Formula  Case  Functional  Remark  Activation barrier (from the adsorbed state) [eV]  Overall barrier (largest rise from any state to a later one, desorption included) [eV]
α-cristobalite SiO2(101) slab terminated by 4.9 single Si–OH groups per nm² of surface  etch step (*O)SiF2(CH3) + HF(g) + NH3(g) → *OH + NH3(g) + SiF3(CH3)(g) (HF breaking the last Si-O back bond, with NH3 as the proton's relay), periodic slab with a lateral area of 1.63 nm²  HSE06-D3(BJ)//r²SCAN+rVV10  r2SCAN+rVV10 missed its lab check on barriers; a barrierless path may exist; a higher saddle may lie on the way; a proton is already shared or passed in the adsorbed state; the saddle covers only a later part of the step  0.82  1.80